Computed values

DFT-r2SCAN run on Mg24Pt15Zn10 (#160) finished: E_f = -0.65 eV per atom
DFT-r2SCAN run on CuTiTaO5 (#62) finished: magnetic moment = 0.00 μB/atom
DFT-PBEsol run on CeThO4 (R-3m) finished: modulus of elasticity in shear = 86 GPa, modulus of elasticity = 226 GPa
DFT-r2SCAN run on Nb12TlInSi4C6 (#174) finished: magnetic moment = 0.00 μB/atom
r2SCAN+rVV10 run on Zn3Te2Se (#9) finished: atomic volume = 26.1 Å3/atom
r2SCAN+rVV10 run on CaAgSF (R-3m) finished: E_f = -2.22 eV per atom
DFT-r2SCAN run on Li3IrPd4Cd4In4 (#123), (001)-oriented surface (remark: on the LiPd side of (001), C next to Li and Pd, H to Pd) finished: dissociative chemisorption energy of CH4 with fragments on neighbouring sites at the r²SCAN level = 0.86 eV
r2SCAN+rVV10 run on LiBaP (#194) finished: density = 3.82 g/cm3, decomposition energy ΔE_d (compound minus competing phases) = -41 meV/atom, atomization energy per atom = 3.58 eV per atom